When Ca₈Ge₁₅MoO₄₀ [Pm] is calculated with r2SCANh, the calculated band gap is 2.15 eV.
When AlIn₂N₃ [Cmc2₁] is calculated with a fit to the RPA's screening (on r2SCAN's bands), the inverse screening length μ is 1.35 Å⁻¹.
When sodium bismuth sulfide [Fdd2] is calculated with r2SCAN+rVV10, the rigidity modulus is 26 GPa and the Young modulus is 63 GPa.
We ran HSE06 on ordered Hf₀.₅Ti₀.₅NI [P2/c] and found that its calculated smallest direct gap is 1.38 eV and its calculated band gap including spin-orbit coupling is 1.29 eV.
When Li8Zn2As2Se3 [R-3m] is calculated with HSE06, the calculated band gap is 1.58 eV.
When the point defect Hᵢ in Mg₂₃La₆ [Fm-3m] is calculated with r²SCAN, the change in total cell magnetisation on addition of one hydrogen atom is 0.49 μB.
We ran r2SCAN+rVV10 on the (103) surface of In4Sb3Se [I-42m] and found that its electron work function is 4.19 eV.
When TcAl₇Ag₇HF₃₂ [P1] is calculated with r²SCAN, the E_f is -2.83 eV per atom.
We ran r²SCAN on CoMn₂ [I4/mmm] and found that its E_f is -0.23 eV per atom.
When AlGaCuLiS₄ [I-4] is calculated with r2SCAN+rVV10, the K0 is 69 GPa.
When the (0001) surface of Pt8Cu3Ag5 [R-3m] is calculated with r2SCAN+rVV10, the surface energy is 1.58 J/m^2.
When Ga₂CoNb₅(111) surface [I4/mcm] is calculated with r²SCAN, the surface energy is 2.42 J/m^2.